First-principles data

r²SCAN predicts that trigonal Hg3Cd3S5Te (P3m1, #156) has an a-axis lattice constant of 4.251 Å and a unit cell dimension c of 20.85 Å.